Simulation summary

Q: What does GGA-PBEsol give for rhombohedral FrOsF6 [R-3, #148]?
A: The C44 is 2.80 GPa, the maximum spin magnetic moment on a single atom is 1.587 μB, the ν_VRH is 0.240, the longitudinal acoustic velocity (polycrystalline average) is 1.622 km/s, the vt (polycrystal) is 0.949 km/s and the θD from elastic constants is 116.8 K.